- BaAg2BiAs (space group P4/nmm): TM (remark: doubtful) average DOS within approximately ±0.2 eV of the Fermi level 0.316 states/eV per atom
- HfPd4Zn5 (101) (space group P4/mmm, no. 123), 9.1 Å thick layer: r2SCAN average DOS within approximately ±0.2 eV of the Fermi level 0.485 states/eV per atom
- ScRu2P2 (100) (space group I4/mmm, no. 139), 7.9 Å thick layer: r2SCAN-L average DOS within approximately ±0.2 eV of the Fermi level 0.525 states/eV per atom
- Ta3AsP2 (11-20) (space group P-6m2, no. 187), 5.0 Å thick layer: r2SCAN average DOS within approximately ±0.2 eV of the Fermi level 0.728 states/eV per atom
- Mg2Au4AgAl (11-20) (space group R-3m, no. 166), 4.5 Å thick layer: PBEsol average DOS within approximately ±0.2 eV of the Fermi level 0.395 states/eV per atom
- Ta4Mo3 (100) (space group C2/m, no. 12), 5.1 Å thick layer: optB86b-vdW average DOS within approximately ±0.2 eV of the Fermi level 1.105 states/eV per atom
- AuAg2In (100) (space group I4/mmm, no. 139), 6.1 Å thick layer: r2SCAN average DOS within approximately ±0.2 eV of the Fermi level 0.316 states/eV per atom
- Sc2CoSiGe (space group C2/m, no. 12): HSE06 average DOS within approximately ±0.2 eV of the Fermi level 0.430 states/eV per atom
- BaPt4Si4 (100) (space group I4/m, no. 87), 12.7 Å thick layer: optPBE-vdW (remark: doubtful) average DOS within approximately ±0.2 eV of the Fermi level 0.374 states/eV per atom
- Ru2Co3, (001) film, about 13 Å thick ({110} on the underlying cubic axes), with Ir for the outermost Ru: vdW-DF-C09 average DOS within approximately ±0.2 eV of the Fermi level 1.555 states/eV per atom, spin polarization near the Fermi level -17.93 %, largest single-site spin moment (m_max) 1.420 μB
- Sr3Au2Ga4 (010) (space group C2/m, no. 12), 6.7 Å thick layer: HSE06 average DOS within approximately ±0.2 eV of the Fermi level 0.463 states/eV per atom
- Mg2Pd (space group I4/mcm, no. 140): r2SCAN+SOC (remark: doubtful) average DOS within approximately ±0.2 eV of the Fermi level 0.236 states/eV per atom
- Ba2In (100) (space group Pnma, no. 62), 7.8 Å thick layer: PBEsol average DOS within approximately ±0.2 eV of the Fermi level 1.166 states/eV per atom
- CaLa2Ni4Ga2 (space group C2/m), (001) surface, 8.0 Å film: LDA average DOS within approximately ±0.2 eV of the Fermi level 0.656 states/eV per atom
- Co2AlGe2 (space group P-3m1, no. 164): r2SCAN average DOS within approximately ±0.2 eV of the Fermi level 0.374 states/eV per atom
- La4Sc (101) (space group I4/mmm, no. 139), 10.7 Å thick layer: r2SCAN+SOC average DOS within approximately ±0.2 eV of the Fermi level 1.610 states/eV per atom
- ScTiO (space group P4/nmm, no. 129): HSE06 average DOS within approximately ±0.2 eV of the Fermi level 0.528 states/eV per atom
- Mo4GaGeC2 (space group P-6m2, no. 187): r2SCAN+SOC average DOS within approximately ±0.2 eV of the Fermi level 0.517 states/eV per atom
- Ti2NbVO8 (100) (space group Imm2, no. 44), 9.8 Å thick layer: PBEsol average DOS within approximately ±0.2 eV of the Fermi level 0.304 states/eV per atom, spin polarization near the Fermi level 71.07 %, largest single-site spin moment (m_max) 1.602 μB
- TaAuAl (space group P4/nmm), (100) surface, 8.5 Å film: LDA average DOS within approximately ±0.2 eV of the Fermi level 0.620 states/eV per atom
- Sc2Cu2Sn (space group P4/mbm): TM average DOS within approximately ±0.2 eV of the Fermi level 0.472 states/eV per atom
- La4CoBi2 (100) (space group I4/mmm, no. 139), 9.9 Å thick layer: SOGGA average DOS within approximately ±0.2 eV of the Fermi level 1.036 states/eV per atom
- Hf2VN3 (space group P-3m1), (10-10) surface, 10.8 Å film: PBEsol (remark: doubtful) average DOS within approximately ±0.2 eV of the Fermi level 0.446 states/eV per atom
- Ti6CSb2 (111) (space group Fm-3m, no. 225), 4.8 Å thick layer: LDA average DOS within approximately ±0.2 eV of the Fermi level 1.375 states/eV per atom
- Ir4Al (space group I4/m), (101) surface, 9.7 Å film: optPBE-vdW average DOS within approximately ±0.2 eV of the Fermi level 0.984 states/eV per atom
- Hf2AsP (space group R-3m): PBEsol average DOS within approximately ±0.2 eV of the Fermi level 0.394 states/eV per atom, average Fermi velocity 5.764 10⁵ m/s, G_VRH 76.14 GPa, Young's modulus (Voigt–Reuss–Hill average) 193.8 GPa, C11 235.1 GPa, C12 77.25 GPa
- MnZrS3 (100) (space group P21/m, no. 11), 13.9 Å thick layer: optB86b-vdW average DOS within approximately ±0.2 eV of the Fermi level 0.376 states/eV per atom, spin polarization near the Fermi level 26.83 %, largest single-site spin moment (m_max) 4.171 μB
- Ta2W3S10 (space group Cm, no. 8), 2D sheet, 1L: vdW-DF-C09 average DOS within approximately ±0.2 eV of the Fermi level 0.321 states/eV per atom
- BaNi3 (10-10) (space group R-3m, no. 166), 11.7 Å thick layer: r2SCAN+rVV10 average DOS within approximately ±0.2 eV of the Fermi level 0.965 states/eV per atom
- MnAu3, (100) slab, about 8 Å thick, with copper in place of the outermost gold: WC average DOS within approximately ±0.2 eV of the Fermi level 0.436 states/eV per atom, spin polarization near the Fermi level -31.05 %, largest single-site spin moment (m_max) 4.491 μB
- BaGa5, (10-10) slab, about 8 Å thick, with platinum in place of the outermost gallium: r2SCAN (remark: doubtful) average DOS within approximately ±0.2 eV of the Fermi level 0.429 states/eV per atom
- Fe8Co2Si (100) (space group C2/m, no. 12), 13.7 Å thick layer: r2SCAN average DOS within approximately ±0.2 eV of the Fermi level 0.582 states/eV per atom, spin polarization near the Fermi level -46.24 %, largest single-site spin moment (m_max) 2.931 μB